Calculated properties

DFT-r2SCAN gives Sc3ZrRu2 in P4/mmm a volume per atom of 19 Å^3/atom.
DFT-r2SCAN predicts that Co1 Mn1 Pt1 Ti1 in Pmmm has a volume per atom of 14 Å^3/atom.